## Ti6AlSb (#38)
DFT (r2SCAN) results
maximum spin moment within an atomic sphere: 0.89 μB

## BaCoRhO6 (#1)
r²SCAN+U results
maximum spin moment within an atomic sphere: 1.05 μB

## RuOF2 (#29)
r²SCAN+rVV10 results
maximum spin moment within an atomic sphere: 0.92 μB
mean spin-splitting energy over the uppermost 1 eV of the occupied bands: 0.008 eV
average spin splitting within 1 eV above the conduction band minimum: 0.005 eV
relative energy of the lowest-lying non-altermagnetic spin structure (lowest altermagnet taken as zero): -0.1 meV per magnetic atom

## SrCo2GeN (#63)
DFT (r2SCAN) results
maximum spin moment within an atomic sphere: 1.26 μB

## Mn2VSe3 (P21/m)
r²SCAN+rVV10 results
maximum spin moment within an atomic sphere: 3.97 μB

## Sc2InAl (I4/mmm)
DFT (r2SCAN) results
maximum spin moment within an atomic sphere: 0.33 μB

## CoInTiTe3 (#11)
r²SCAN+rVV10 results
maximum spin moment within an atomic sphere: 1.80 μB

## BiCuF6 (#148)
r²SCAN+U results
maximum spin moment within an atomic sphere: 1.19 μB

## WCrAl (Pnma)
DFT (r2SCAN) results
maximum spin moment within an atomic sphere: 1.71 μB
relative energy of the lowest-lying non-altermagnetic spin structure (lowest altermagnet taken as zero): -208 meV per magnetic atom

## V3CrAl (#12)
DFT (r2SCAN) results
maximum spin moment within an atomic sphere: 2.06 μB

## Nb4O5 (#137)
DFT (r2SCAN) results
maximum spin moment within an atomic sphere: 0.17 μB
relative energy of the lowest-lying non-altermagnetic spin structure (lowest altermagnet taken as zero): -4.3 meV per magnetic atom

## Cs2MoI6 (#225)
r²SCAN+U+rVV10 results
maximum spin moment within an atomic sphere: 2.51 μB